First-principles data

- perovskite SrHfO₃ with 2 Sr replaced by Ba in a supercell of 8 formula units, one SQS realization, zero-stress geometry, s.g. P21/m: r2SCAN+rVV10 (remark: not checked against measurements) mean distance between barium and its coordinating neighbours 2.851 angstrom, shortest Ba bond length 2.653 angstrom, effective number of nearest neighbors around Ba 10.1, largest Ba displacement magnitude u_max from ideal positions 0.06 angstrom, mean distance between strontium and its coordinating neighbours 2.742 angstrom, shortest Sr bond length 2.549 angstrom
- Ti adatom on free-standing single-layer 1H-MoS₂ with a 21.8° tilt boundary of 5- and 7-fold rings containing S-S bonds: RPBE on r2SCAN+rVV10 geometries (remark: the same calculation in r2SCAN+rVV10 missed its lab check) binding energy at the most stable site, relative to the free atom (positive = bound) 6.41 eV, energy relative to an adatom on the pristine sheet at its deepest site -4.33 eV
- H₂ on O/Ru(10-15) at an O precoverage of 8.9 atoms/nm², 1.35 nm² surface supercell: rev-vdW-DF2 (remark: the search may have missed a lower arrangement of the layer) shortest H–Ru bond length between adsorbate and surface 1.88 angstrom, d(H–H) in the adsorbate 0.82 angstrom
- dissociative ionization of gaseous HfF₂(OH) into HfF(OH) + F⁺ + 2 e⁻ by electron impact: PBE0-D3(BJ)//ωB97X-D3(BJ) (remark: not checked against measurements) thermochemical threshold at 0 K 24.10 eV
- one added water molecule (whole or as two hydroxyls) in amorphous In-Zn oxide (In:Zn = 1:2), at a site beside a void where it rests at charge 0 as two hydroxyls, with O bonded to Zn at 1.99 Å, In at 2.18 Å, In at 2.36 Å, and O bonded to In at 2.20 Å, In at 2.21 Å, Zn at 2.46 Å, Fermi level at the conduction band minimum, against water vapour: r2SCAN meta-GGA (remark: a learned potential made the glass; not checked against measurements, and a related check on crystals missed; without dispersion; one site in one model) charged-state formation energy (q = 0) -1.56 eV
- low quartz (silica), defect pair of a H interstitial and a F dopant on an O site, charge +1, spin 1/2, about C1 symmetry, nucleus: Si with 3 O at 1.57 to 1.59 Å and 1 F at 1.79 Å, 1.98 Å from the atom with the most spin: HSE06 hybrid DFT (remark: this charge is never the stable one) Voronoi atomic spin population ρ 0.014 electrons, PAW-sphere s spin population of the atom -0.002 electrons, l = 1 component of the spin population in the atom's PAW sphere 0.001 electrons, atomic d spin population ρd (PAW sphere) 0.010 electrons
- TaF₅ adsorbed on the bare (111) facet of Cu, molecular adsorption, coverage 1.14 nm⁻²: rev-vdW-DF2 shortest bond from adsorbate Ta to surface Cu 3.18 angstrom
- ordered Hf₀.₅Zr₀.₅O₂ (Pc), oxygen–hafnium divacancy, polar orthorhombic phase, Hf and Zr in alternate (001) planes, charge -2, on the O site with 2 Hf at 2.04 to 2.13 Å and 1 Zr at 2.17 Å, atom: Hf with 6 O at 2.00 to 2.23 Å, 2.3 Å from the defect: r2SCAN ΔSCF (remark: such values missed their lab check, which had only other elements; the frozen core may make Hf's shifts 10 to 20% too large) Hf 4f core-electron binding energy shift (ΔCEBE) relative to the pristine lattice -0.17 eV, Hf 4f initial-state CLS vs. defect-free bulk -0.18 eV, final-state term of the Hf 4f CLS (referenced to the defect-free bulk) 0.01 eV